{"formula": "SnSi", "sg": "Pmma", "case": "(100) surface, 8.6 Å film, hydrogen-capped", "xc": "PW91", "density of states within about 0.2 eV of the Fermi energy [states/eV per atom]": 0.044}
{"formula": "RuRhCo2", "sg": "P4/mmm", "case": "(110) surface, 7.4 Å film", "xc": "optB88-vdW", "density of states within about 0.2 eV of the Fermi energy [states/eV per atom]": 1.718, "spin polarization near the Fermi level [%]": -24.19, "maximum site-projected spin moment [Bohr magnetons]": 1.505}
{"formula": "IrPtSi2", "sg": "P21/m", "case": "(001) surface, 18.1 Å film", "xc": "PBEsol", "density of states within about 0.2 eV of the Fermi energy [states/eV per atom]": 0.230}
{"formula": "MoGeSi", "sg": "#107", "case": "(1 1 0)-oriented surface, 9.2 Å film", "xc": "optB88-vdW", "density of states within about 0.2 eV of the Fermi energy [states/eV per atom]": 0.537}
{"formula": "NiPdSi2", "sg": "#31", "case": "(0 1 0)-oriented surface, 5.4 Å film", "xc": "PBEsol", "density of states within about 0.2 eV of the Fermi energy [states/eV per atom]": 0.686}
{"formula": "Ag3Au", "sg": "#12", "case": "(0 0 1)-oriented surface, 9.8 Å film", "xc": "PBE", "density of states within about 0.2 eV of the Fermi energy [states/eV per atom]": 0.269}
{"formula": "TiS2", "sg": "P-3m1", "xc": "LDA", "density of states within about 0.2 eV of the Fermi energy [states/eV per atom]": 0.215, "mean carrier speed at the Fermi energy [10⁵ m/s]": 3.602}
{"formula": "NiPtSi2", "sg": "#31", "case": "(1 0 0)-oriented surface, 7.0 Å film", "xc": "RPBE", "density of states within about 0.2 eV of the Fermi energy [states/eV per atom]": 0.434}
{"formula": "PdPtSi", "sg": "#119", "case": "(1 0 0)-oriented surface, 10.1 Å film", "xc": "PBE", "density of states within about 0.2 eV of the Fermi energy [states/eV per atom]": 0.378}
{"formula": "L10 PdNi", "sg": "#123", "case": "(1 1 0)-oriented surface, 7.5 Å film", "xc": "r²SCAN", "density of states within about 0.2 eV of the Fermi energy [states/eV per atom]": 1.198, "spin polarization near the Fermi level [%]": -74.57, "maximum site-projected spin moment [Bohr magnetons]": 1.058}
{"formula": "Sn4C3Ge", "sg": "#156", "xc": "PBE", "density of states within about 0.2 eV of the Fermi energy [states/eV per atom]": 0.241}
{"formula": "IrMo", "sg": "#187", "case": "(11-20)-oriented surface, 6.9 Å film", "xc": "PBEsol", "density of states within about 0.2 eV of the Fermi energy [states/eV per atom]": 1.128}
{"formula": "TiNbGeSi3", "sg": "C2", "case": "(100) surface, 8.4 Å film", "xc": "r²SCAN", "density of states within about 0.2 eV of the Fermi energy [states/eV per atom]": 0.522}
{"formula": "AlB2-type ScB2", "sg": "#191", "xc": "PBEsol", "density of states within about 0.2 eV of the Fermi energy [states/eV per atom]": 0.307, "mean carrier speed at the Fermi energy [10⁵ m/s]": 6.080}
{"formula": "In3Lu", "sg": "#221", "case": "(1 1 1)-oriented surface, 10.4 Å film", "xc": "PBEsol", "remark": "doubtful", "density of states within about 0.2 eV of the Fermi energy [states/eV per atom]": 0.486}
{"formula": "TiSi", "case": "slab model of the (100) surface, about 13 Å thick, with Cu for the outermost Si", "xc": "PBE", "density of states within about 0.2 eV of the Fermi energy [states/eV per atom]": 0.660, "spin polarization near the Fermi level [%]": 22.31, "maximum site-projected spin moment [Bohr magnetons]": 0.432}
{"formula": "NbTa2CN2", "sg": "#38", "xc": "LDA", "density of states within about 0.2 eV of the Fermi energy [states/eV per atom]": 0.229}
{"formula": "AuCuSb", "sg": "Pmm2", "case": "(010) surface, 6.3 Å film", "xc": "PBEsol", "density of states within about 0.2 eV of the Fermi energy [states/eV per atom]": 0.454}
{"formula": "HfSeTe", "sg": "#156", "case": "two-dimensional (2D) nanosheet, 3 layers", "xc": "PBE+D3(BJ)", "density of states within about 0.2 eV of the Fermi energy [states/eV per atom]": 0.212}
{"formula": "NiCoSi2", "sg": "#4", "case": "(0 0 1)-oriented surface, 8.8 Å film", "xc": "PBE", "density of states within about 0.2 eV of the Fermi energy [states/eV per atom]": 0.500}
{"formula": "V2N", "sg": "#141", "case": "(1 1 0)-oriented surface, 4.2 Å film", "xc": "PBEsol", "density of states within about 0.2 eV of the Fermi energy [states/eV per atom]": 1.172}
{"formula": "rutile VO2", "case": "(1 0 0)-oriented surface, 13.6 Å film", "xc": "revPBE", "density of states within about 0.2 eV of the Fermi energy [states/eV per atom]": 0.710}
{"formula": "D03 AlFe3", "case": "(1 1 0)-oriented surface, 8.0 Å film", "xc": "LDA", "density of states within about 0.2 eV of the Fermi energy [states/eV per atom]": 0.949, "spin polarization near the Fermi level [%]": -41.65, "maximum site-projected spin moment [Bohr magnetons]": 2.430}
{"formula": "PtCoSi2", "sg": "#26", "case": "(0 1 0)-oriented surface, 5.9 Å film", "xc": "r²SCAN", "density of states within about 0.2 eV of the Fermi energy [states/eV per atom]": 0.448}